{"formula": "Pt2Te", "sg": "P63/mmc", "xc": "r²SCAN", "a [Å]": 3.919, "lattice parameter c [Å]": 8.826}
{"formula": "Ca4 P1 Sn1", "sg": "P4/mmm", "case": "In at the Sn position, on 1 of 4 sublattice sites", "xc": "r²SCAN", "a [Å]": 5.101, "lattice parameter c [Å]": 7.179, "mean dopant–neighbour distance over the 8 closest atoms [Å]": 3.139, "volumetric strain based on volume per atom [%]": 0.904}